formula & system & theory & surface formation energy [J/m2] \\
\hline
tetragonal tungsten monoboride(110) surface & 5.5 Å film & r²SCAN & 2.6 \\